Calculated properties

Compound  Space group  Method  Average volume per atom [A^3/atom]
Zn3SiGe2P6  C2  hybrid DFT (HSE06)  20